First-principles data

formula & space group & case & functional & result \\
\hline
LaPtPdIn (10$\bar{1}$0) & P6$_{3}$mc, no. 186 & 8.0 Å thick film & r2SCAN & mean nearest-neighbour (NN) spacing 2.765 Å; vertical distance between the film's topmost and bottommost nuclei 6.251 Å; smallest interatomic separation 2.663 Å \\
Sc$_{3}$IrGa$_{2}$Al$_{3}$ (10$\bar{1}$0) & P$\bar{6}$2m, no. 189 & 23.0 Å thick film & r2SCAN & mean nearest-neighbour (NN) spacing 2.648 Å; vertical distance between the film's topmost and bottommost nuclei 21.83 Å; smallest interatomic separation 2.574 Å \\
HfFeNiSi$_{2}$ (100) & I$\bar{4}$m2, no. 119 & 3.7 Å thick film & PBEsol & mean nearest-neighbour (NN) spacing 2.248 Å; vertical distance between the film's topmost and bottommost nuclei 3.276 Å; smallest interatomic separation 2.184 Å \\
Sr$_{3}$Au$_{2}$Ga$_{4}$ (010) & C2/m, no. 12 & 9.0 Å thick film & r2SCAN & mean nearest-neighbour (NN) spacing 2.775 Å; vertical distance between the film's topmost and bottommost nuclei 7.085 Å; smallest interatomic separation 2.527 Å \\
Au$_{2}$SiTe$_{4}$ & - & (101) slab, thickness ≈ 10 Å, indices referred to the ordered cell, Se substituted for the outermost Te & PBEsol & mean nearest-neighbour (NN) spacing 2.468 Å; thickness between the outermost atoms 8.604 Å; distance from a substituted site to the nearest host atom in the film 2.239 Å \\
KGaSe$_{2}$ (001) & C2/c, no. 15 & 5.4 Å thick film & HSE06 & mean nearest-neighbour (NN) spacing 2.553 Å; vertical distance between the film's topmost and bottommost nuclei 3.483 Å; smallest interatomic separation 2.236 Å \\
Cd$_{2}$ZnS$_{3}$ (100) & Pmn2$_{1}$, no. 31 & 8.0 Å thick film & HSE06 & mean nearest-neighbour (NN) spacing 2.393 Å; vertical distance between the film's topmost and bottommost nuclei 6.600 Å; smallest interatomic separation 2.271 Å \\
La$_{2}$Ru$_{2}$Al (100) & Immm, no. 71 & 6.0 Å thick film & r2SCAN & mean nearest-neighbour (NN) spacing 2.585 Å; vertical distance between the film's topmost and bottommost nuclei 4.641 Å; smallest interatomic separation 2.433 Å \\
Cd$_{3}$ZnSe$_{3}$Te (010) & Cm, no. 8 & 8.6 Å thick film & HSE06 & mean nearest-neighbour (NN) spacing 2.549 Å; vertical distance between the film's topmost and bottommost nuclei 7.292 Å; smallest interatomic separation 2.399 Å \\
MgCdHg$_{2}$Te$_{4}$ (11$\bar{2}$0) & R3m, no. 160 & 6.9 Å thick film & HSE06 & mean nearest-neighbour (NN) spacing 2.773 Å; vertical distance between the film's topmost and bottommost nuclei 5.038 Å; smallest interatomic separation 2.730 Å \\
Nb & - & (111) slab, about 11 Å thick, with titanium in place of the outermost niobium & PBEsol & mean nearest-neighbour (NN) spacing 2.677 Å; thickness between the outermost atoms 8.327 Å; distance from a substituted site to the nearest host atom in the film 2.523 Å \\
Tl2ZnF4 & I4/mmm & (100) surface, 4.1 Å film & HSE06 & mean nearest-neighbour (NN) spacing 2.174 Å; vertical distance between the film's topmost and bottommost nuclei 3.535 Å; smallest interatomic separation 1.946 Å \\
In$_{6}$Ga$_{2}$Bi (010) & C2/m, no. 12 & 4.7 Å thick film & PBEsol & mean nearest-neighbour (NN) spacing 2.899 Å; vertical distance between the film's topmost and bottommost nuclei 3.134 Å; smallest interatomic separation 2.824 Å \\
CaMgAuAl & C2/m & (001) surface, 15.1 Å film & r2SCAN & mean nearest-neighbour (NN) spacing 2.722 Å; vertical distance between the film's topmost and bottommost nuclei 14.21 Å; smallest interatomic separation 2.579 Å \\
NaLiBe2P2 & P-3m1 & (11-20) surface, 5.5 Å film & PBEsol & mean nearest-neighbour (NN) spacing 2.312 Å; vertical distance between the film's topmost and bottommost nuclei 3.893 Å; smallest interatomic separation 2.091 Å \\
Sc$_{3}$Mo$_{4}$ (100) & I4/mmm, no. 139 & 4.8 Å thick film & r2SCAN & mean nearest-neighbour (NN) spacing 2.606 Å; vertical distance between the film's topmost and bottommost nuclei 3.574 Å; smallest interatomic separation 2.231 Å \\
PdCu$_{4}$Zn$_{5}$ (110) & P4/mmm, no. 123 & 8.3 Å thick film & r2SCAN & mean nearest-neighbour (NN) spacing 2.536 Å; smallest interatomic separation 2.495 Å \\
WCr$_{2}$ & - & (001) slab, about 13 Å thick, with molybdenum in place of the outermost chromium & PBEsol & mean nearest-neighbour (NN) spacing 2.550 Å; thickness between the outermost atoms 11.98 Å; distance from a substituted site to the nearest host atom in the film 2.618 Å \\
ZnSbI & Cmcm, no. 63 & 2D slab, 2 layers thick & HSE06+D3 & mean nearest-neighbour (NN) spacing 2.648 Å; thickness between the outermost atoms 18.69 Å; mean interlayer distance 10.91 Å \\
ScPdP (001) & Pnma, no. 62 & 7.4 Å thick film & r2SCAN & mean nearest-neighbour (NN) spacing 2.511 Å; vertical distance between the film's topmost and bottommost nuclei 6.171 Å; smallest interatomic separation 2.430 Å \\
TiTa$_{2}$Ge$_{6}$ (001) & C222, no. 21 & 20.2 Å thick film & r2SCAN & mean nearest-neighbour (NN) spacing 2.618 Å; vertical distance between the film's topmost and bottommost nuclei 18.39 Å; smallest interatomic separation 2.558 Å \\
Pd4Ni & I4/mmm & (001) surface, 9.3 Å film & r2SCAN & mean nearest-neighbour (NN) spacing 2.639 Å; vertical distance between the film's topmost and bottommost nuclei 7.289 Å; smallest interatomic separation 2.563 Å \\
AgCu$_{6}$ (11$\bar{2}$0) & R$\bar{3}$, no. 148 & 6.8 Å thick film & r2SCAN & mean nearest-neighbour (NN) spacing 2.441 Å; vertical distance between the film's topmost and bottommost nuclei 5.915 Å; smallest interatomic separation 2.365 Å \\
ZrO$_{2}$ (010) & C2/m, no. 12 & 11.8 Å thick film & HSE06 & mean nearest-neighbour (NN) spacing 2.015 Å; vertical distance between the film's topmost and bottommost nuclei 10.54 Å; smallest interatomic separation 1.934 Å \\
Ta$_{6}$WMo (100) & I4/mmm, no. 139 & 6.9 Å thick film & r2SCAN & mean nearest-neighbour (NN) spacing 2.750 Å; vertical distance between the film's topmost and bottommost nuclei 4.521 Å; smallest interatomic separation 2.727 Å \\
TaRhP (010) & Pnma, no. 62 & 7.5 Å thick film & r2SCAN & mean nearest-neighbour (NN) spacing 2.387 Å; vertical distance between the film's topmost and bottommost nuclei 5.784 Å; smallest interatomic separation 2.286 Å \\
TiMo$_{3}$ (010) & Cmmm, no. 65 & 4.5 Å thick film & r2SCAN & mean nearest-neighbour (NN) spacing 2.541 Å; vertical distance between the film's topmost and bottommost nuclei 2.337 Å; smallest interatomic separation 2.462 Å \\
HfFeGe (001) & P4/nmm, no. 129 & 12.4 Å thick film & r2SCAN & mean nearest-neighbour (NN) spacing 2.500 Å; vertical distance between the film's topmost and bottommost nuclei 9.575 Å; smallest interatomic separation 2.430 Å \\
Nb$_{2}$PdSi$_{2}$ (100) & P4/mbm, no. 127 & 19.1 Å thick film & r2SCAN & mean nearest-neighbour (NN) spacing 2.469 Å; vertical distance between the film's topmost and bottommost nuclei 17.88 Å; smallest interatomic separation 2.337 Å \\
Cu$_{8}$Se (100) & I4/mmm, no. 139 & 3.9 Å thick film & r2SCAN & mean nearest-neighbour (NN) spacing 2.434 Å; vertical distance between the film's topmost and bottommost nuclei 2.421 Å; smallest interatomic separation 2.391 Å \\
W & Pm-3n & (311) surface, 4.4 Å film & r2SCAN & mean nearest-neighbour (NN) spacing 2.498 Å; vertical distance between the film's topmost and bottommost nuclei 3.377 Å; smallest interatomic separation 2.406 Å \\
Ce$_{4}$N$_{2}$Se$_{3}$ & - & (110) slab, about 8 Å thick, with sulfur in place of the outermost selenium & PBEsol & mean nearest-neighbour (NN) spacing 2.421 Å; thickness between the outermost atoms 7.255 Å; distance from a substituted site to the nearest host atom in the film 2.780 Å \\